polar o-Hf$_{0.5}$Zr$_{0.5}$O$_{2}$ with 6.25% of the cations replaced by Ti, (111) thin film, in-plane biaxial strain +1%, one Hf$_{15}$Zr$_{15}$Ti$_{2}$O$_{64}$ quasirandom supercell, homogeneous ferroelectric switching along the Pbcm path in which O²⁻ penetrates the cation planes
functional: DFT-LDA
remark: not checked against measurements
switching barrier: 146.5 meV per formula unit
energy of the reversed state relative to the start, with the dopants left in place: 1.2 meV per formula unit
spontaneous polarization (half the charge switched along c): 68.7 μC/cm²

Sr-doped wurtzite Zn$_{0.67}$Mg$_{0.33}$O with Sr on 8.33% of cation sites, fully relaxed, one Zn$_{28}$Mg$_{16}$Sr$_{4}$O$_{48}$ SQS, uniform switching through the layered hexagonal (P6_3/mmc) structure
functional: DFT (PBEsol)
remark: not checked against measurements
switching barrier: 71.0 meV per formula unit
energy of the reversed state relative to the start, with the dopants left in place: 1.0 meV per formula unit
spontaneous polarization (half the charge switched along c): 77.1 μC/cm²

polar orthorhombic (Pca21) HfO2, (011) film at +1% biaxial strain, uniform polarization reversal with the polar and spacer layers swapping roles
functional: r2SCAN+rVV10
remark: not checked against measurements
switching barrier: 89.0 meV per formula unit
spontaneous polarization (half the charge switched along c): 51.4 μC/cm²
spontaneous polarization (normal to the film): 35.9 μC/cm²

HfO$_{2}$ (polar orthorhombic, Pca2_1) with Y on 6.25% of cation sites and O-site vacancies of which 1.56% of O sites are compensating and 1.56% uncompensated, fully relaxed, one Hf$_{30}$Y$_{2}$O$_{62}$ SQS, uniform switching through the tetragonal P4_2/nmc structure
functional: r2SCAN meta-GGA
remark: not checked against measurements
switching barrier: 72.4 meV per formula unit
energy of the reversed state relative to the start, with the dopants left in place: 26.0 meV per formula unit
spontaneous polarization (half the charge switched along c): 47.6 μC/cm²